Computed values

Formula, Case, Functional, Remark, Initial-state O 1s binding energy relative to the average for oxygen in the defect-free film [eV], Initial-state O 1s core-level binding energy shift relative to the same atom in the defect-free structure [eV]
amorphous InGaZnO4 (a-InGaZnO4), "O atom (of a hydroxyl; neighbours Ga at 1.96 Å (which has 5 O), Zn at 2.12 Å (4 O), In at 2.40 Å (5 O); H at 0.996 Å; 1.0 Å from the defect) at interstitial H (charge +1; as a hydroxyl; nearest metals Ga at 2.5 Å, Zn at 2.6 Å, Zn at 2.7 Å, In at 2.7 Å and Zn at 3.1 Å)", r²SCAN, "not checked against measurements; a learned potential made the glass; without the cell's charged background, about 0.2 eV higher per unit of positive charge; with the core hole its sign may differ", 0.95, 1.52